Computed values

## SiO2(101) (α-cristobalite, 4.9 single silanols/nm²), band of the umbrella of CH3 bonded to C (2 modes per cell) at the reacting site after the step O-H* + Hf(MeCp)2Me(OMe) → O-Hf(MeCp)2Me* + MeOH, 1.6 nm² cell
r2SCAN+rVV10 results
remark: not checked against measurements; the product may have lower forms
infrared band strength per cell for out-of-plane polarisation: 0.5 km/mol